DFT results

Q: What does PBE, for the best-conducting or the mean polarisation give for cubic YSb4Te3 (space group Pm-3m, #221) (wavelength: 532, thickness: 10)?
A: The lowest plasmon resonance energy (max-conductivity or avg. polarization) is 15.96 eV.

Q: What does r²SCAN give for TiOF (space group P4/mmm)?
A: The net magnetic moment μ is 0.00 Bohr magnetons per atom.

Q: What does r²SCAN give for monoclinic ThPaPt2 (space group P21/m, #11)?
A: The formation energy from the elements is -1.06 eV per atom.

Task: estimate the PET-MAD, anharmonic (SCPH), on a structure that the potential relaxed and DFT didn't result for cubic calcium zirconium hexafluoride (space group Fm-3m, #225) (temperature: 300).
Answer: MLIP-based SCPH lowest static phonon frequency of the superlattice at 300 K 25 cm^-1, SCPH static frequency of the lowest cell-doubling phonon at 300 K with an MLIP 25 cm^-1, anharmonicity metric σ_A (MLFF-based SCPH, T = 300 K) 0.30, vibrational free energy F_vib at T = 300 K (SCPH, ML potential) -0.2 meV atom⁻¹ and temperature above which the structure is dynamically stable by SCPH with a machine-learning interatomic potential 0.0 K

Task: estimate the r²SCAN result for Sr(SCN)2 (space group C2/m).
Answer: r2SCAN high-frequency relative permittivity 3.19

Task: estimate the HSE06 result for tetragonal Sr2ScPO2 (space group I4/mmm, #139).
Answer: net magnetic moment μ 0.00 Bohr magnetons per atom

Task: estimate the r2SCAN+rVV10 result for hexagonal RbLiPb2Te3 (space group P-6m2, #187).
Answer: lowest zone-center optical phonon frequency 30 cm^-1 and highest zone-centre phonon wavenumber with the longitudinal-optical (LO) correction 365 cm^-1

Task: estimate the r2SCAN+rVV10 result for rhombohedral Al2WO6 (space group R3, #146).
Answer: computed direct band gap 3.29 eV

Task: estimate the r²SCAN result for orthorhombic LuPdGa (space group Pnma, #62).
Answer: volume 18.6 Å³ per atom

Task: estimate the GGA-PBE result for tetragonal LaTc2Si2 (space group I4/mmm, #139).
Answer: net magnetic moment μ 0.00 Bohr magnetons per atom

Task: estimate the HSE06+D3 result for rhombohedral Cd2SBr2 (space group R-3m, #166).
Answer: computed direct band gap 3.11 eV, density 5.70 g cm⁻³ and energy relative to competing phases 24 meV atom⁻¹

Q: What does GGA-PBEsol give for hexagonal potassium vanadium antimonide (KV3Sb5) (space group P6/mmm, #191) (compare: mixture)?
A: The volume V from the PBE functional revised for solids (PBEsol) is 25.35 Å³ per atom, the energy of formation ΔE_f (GGA-PBEsol) is -0.244 eV per atom and the maximum local magnetic moment (PBEsol) is 0.00 Bohr magnetons.